Simulation summary

1 Zn_Mg in 16-formula-unit wurtzite MgO, stress-free, space group Amm2 by r2SCAN+rVV10 (remark: not checked against measurements; the wurtzite cell's phonons weren't tested) → length of the shortest cell axis 3.471 Å, intermediate unit-cell length 3.471 Å, lattice constant along the longest crystallographic axis 4.180 Å, V/f.u. 21.80 Å3, maximum atomic displacement from ideal positions 0.48 Å